Computed values

Formula & Theory & Remark & Reaction energy (each species adsorbed separately) [eV] \\
\hline
CH$_{3}$NH* dissociation into CH$_{3}$* and NH* on Mo(111) & RPBE//rev-vdW-DF2 & not checked against measurements & -0.29 \\
conversion of the ring substituent C(CH$_{2}$)$_{2}$ to C(CH)(CH$_{2}$) in adsorbed cyclo[C(C(CH$_{2}$)$_{2}$)CH(O)CHC(C)CHCH], with release of H* onto Ru(0001) & r2SCAN+rVV10//rev-vdW-DF2 & not checked against measurements & 0.24 \\